crystal & symmetry & case & method & remark & result \\
\hline
CrFe2Pt9 & P4/mmm & - & GGA-PBEsol & - & a 3.860 angstrom; c-axis length 11.59 angstrom; D_calc 18.45 g/cm3; average nearest-neighbour interatomic distance 2.728 angstrom; average bond length from Cr to its 12 closest atoms 2.732 angstrom \\
hafnium titanium nitride Hf3TiN4 & P4/mmm & - & r2SCAN+SOC & - & DOS within ~0.4 eV of EF 0.354 states/eV per atom \\
tungsten cobalt germanide WCoGe & P-62m & (10-10) face, slab thickness = 10.4 Å & r²SCAN & doubtful: the cells may differ in a second way, such as a distortion that only some of them made, so their differences needn't come from the stated change & work function 4.38 eV \\
infinite-layer CuCaO2 & - & - & DFT-LDA & - & DOS within ~0.4 eV of EF 0.206 states/eV per atom \\
intermetallic Mg2Pd3Sn3 & P6_3/mcm & Pb_Mg, site fraction 1/8 & r²SCAN & - & substitutional energy 1.50 eV \\
iridium aluminum oxide IrAlO4 & Cmmm & (100) face, slab thickness = 6.2 Å & MACE-MPA-0 (machine-learned potential) & - & surface energy γ 1.48 J/m² \\
rock-salt InP & - & Ir_In, dopant: Ir, 25% & optB88-vdW & - & DOS within ~0.4 eV of EF 0.413 states/eV per atom \\
Rb2TiBr4I2 & C2/m & - & GGA-PBEsol & - & atomic volume 34.3 Å3/atom \\
intermetallic Ti3Ir & Immm & neutral v_Ti (site 1 of 2), supercell size: 36 atoms & r²SCAN & - & DOS within ~0.4 eV of EF 0.999 states/eV per atom \\
SnGe5Si2 & Pmm2 & Sb_Sn, site fraction 1/4 & GGA-PBEsol & - & DOS within ~0.4 eV of EF 0.218 states/eV per atom \\
BiRhF6 & R-3 & Hf substituting for Bi, 1 in 4 & DFT-LDA & - & net spin magnetisation per cell 1 μ_B; largest on-site spin moment 0.258 μ_B \\
vysotskite (PdS) & P42/m & Na substituting for Pd (site 1 of 3), 12.5% Na & r²SCAN & - & a 6.561 angstrom; c-axis length 6.629 angstrom; average nearest-neighbor distance at the 4-coordinate dopant site 2.684 angstrom; relative variation of the volume per atom 2.155 % \\
magnesium hafnium nitride MgHfN2 & I4_1/amd & Zn_Mg, site fraction 1/8 & TPSS & doubtful: it includes the strain energy of another functional's geometry & substitutional energy 2.33 eV \\
intermetallic Sr2Pd3AuGa4 & P-4m2 & In_Ga (site 1 of 3), site fraction 1/16 & GGA-PBEsol & - & substitutional energy 0.27 eV \\
Ti4Ru2NiAl9 & P4mm & neutral Ti vacancy (site 4 of 4), 32-atom cell & HSE & - & DOS within ~0.4 eV of EF 0.450 states/eV per atom \\
AlGa5P5As & P3m1 & - & r²SCAN & - & a 3.871 angstrom; c-axis length 19.15 angstrom \\
intermetallic FePd3Au & C2/c & (001) face, slab thickness = 4.5 Å & MACE-MPA-0 (machine-learned potential) & - & surface energy γ 1.20 J/m² \\
intermetallic CoNiCu4 & P3m1 & (11-20) face, slab thickness = 5.0 Å & GGA-PBEsol & - & surface energy γ 2.21 J/m² \\
intermetallic PdAu3In3Sn3 & P3m1 & (11-20) face, slab thickness = 6.7 Å & r²SCAN & - & surface energy γ 0.74 J/m² \\
CoNi2Cu2 & P-3m1 & - & EAM (force field) & - & atomic volume 11.4 Å3/atom \\
Zn8S3Se4Te & Pm & neutral Se_i, 32-atom simulation cell, with respect to the elemental phases & PBEsol+D3(BJ) & doubtful: it includes the strain energy of another functional's geometry & defect formation enthalpy ΔHf 1.78 eV \\
RhCs2F4Cl2 & I4/mmm & (100) face, slab thickness = 13.8 Å & r2SCAN+D3(BJ)-ATM & - & theoretical bandgap 0.30 eV \\
CoTeO3 & Pnma & (100) face, slab thickness = 12.0 Å & r2SCAN+rVV10 & not the ground state; doubtful: it includes the strain energy of another functional's geometry & surface energy γ 0.79 J/m² \\
LiNaH2S2 & C2 & I_S, site fraction 1/8 & r²SCAN & doubtful & substitutional energy 2.21 eV \\
CsGeTaS5 & P-1 & (100) face, slab thickness = 13.2 Å & DFT-LDA & - & E_vac − E_CBM 4.05 eV \\
strontium ruthenium nickel oxide SrRuNiO6 & P312 & (11-20) face, slab thickness = 7.5 Å & GGA-PBEsol & - & surface energy γ 0.80 J/m² \\
intermetallic Ba5Ca & Amm2 & (010) face, slab thickness = 6.4 Å & HSE & - & theoretical bandgap 0.00 eV \\
intermetallic Ir3Co4 & R-3m & - & DFT-LDA & - & DOS within ~0.2 eV of EF 1.323 states/eV per atom; DOS spin polarization near EF -20.48 %; largest on-site spin moment 1.586 μ_B \\
Cd2SSe & R3m & neutral Se_S (site 1 of 4), 48-atom simulation cell, with respect to the elemental phases & HSE & - & defect formation enthalpy ΔHf 0.01 eV \\
intermetallic Ta3NbV & C2/m & (100) face, slab thickness = 19.8 Å & r2SCAN+SOC & - & DOS within ~0.2 eV of EF 1.400 states/eV per atom \\
TiS2I2 & C2/m & sheet, 3 layers & r2SCAN+D3(BJ) & - & ionization energy 6.05 eV \\
lithium barium zirconium sulfide Li2Ba2ZrS5 & C2/m & Pt_Li, site fraction 1/6 & r²SCAN & - & a 13.77 angstrom; lattice parameter b 3.995 angstrom; c-axis length 9.582 angstrom; average nearest-neighbor distance at the 4-coordinate dopant site 2.406 angstrom; relative variation of the volume per atom -0.527 % \\